Calculated properties

Within rVV10, Sn2AsBr (Amm2) (at 1 GPa) is found to have a longest distance from Sn to its first shell of neighbours of 3.146 Å and a change in volume of -3.131 %.
Within DFT-PBE, Cd2SnMgO4 (Pmm2) (-0.8% biaxial strain in the (001) plane) is found to have a longest distance from Sn to its first shell of neighbours of 2.247 Å and a strain normal to the (001) plane of 1.278 %.
Sn2Cd2Se3Te (Pmmm) was studied in DFT-PBE, where its longest distance from Sn to its first shell of neighbours equals 3.103 Å.
Within DFT-PBEsol, Co3Au3Sn2 (Amm2) (uniaxially strained by -1% along [100]) is found to have a longest distance from Sn to its first shell of neighbours of 2.905 Å.
SnGe7 (Cm) (at 2 GPa) was studied in DFT-PBE, where its longest distance from Sn to its first shell of neighbours equals 2.639 Å and its change in volume equals -3.276 %.
Within DFT-PBE, Sn2GeSi3N8 (Pm) (uniaxially strained by -2.4% along [001]) is found to have a longest distance from Sn to its first shell of neighbours of 2.085 Å and a mean transverse strain of 0.684 %.
Si5Ge2Sn3 (Cm) ((001)-plane biaxial strain: +3%) was studied in DFT-PBEsol, where its longest distance from Sn to its first shell of neighbours equals 2.837 Å and its strain normal to the (001) plane equals -2.369 %.
Within PBE+D3(BJ), HfSnSe4 (C2/m) ((100)-plane biaxial strain: +3.6%) is found to have a longest distance from Sn to its first shell of neighbours of 2.842 Å and a strain normal to the (100) plane of -2.847 %.
SnSi2CGe2 (Imm2) ((100)-plane biaxial strain: +2.4%) was studied in DFT-PBE, where its longest distance from Sn to its first shell of neighbours equals 2.318 Å and its strain normal to the (100) plane equals -0.933 %.
β-SnSe ((010)-plane biaxial strain: -0.8%) was studied in rev-vdW-DF2, where its longest distance from Sn to its first shell of neighbours equals 3.002 Å and its strain normal to the (010) plane equals 0.196 %.
Within DFT-PBE, Sn3Ge4Si3 (Cm) ((100)-plane biaxial strain: +0.8%) is found to have a longest distance from Sn to its first shell of neighbours of 2.696 Å and a strain normal to the (100) plane of -0.409 %.
SnSi3Ge4 (Pmm2) (-1.5% biaxial strain in the (001) plane) was studied in DFT (r2SCAN), where its longest distance from Sn to its first shell of neighbours equals 2.598 Å and its strain normal to the (001) plane equals 1.102 %.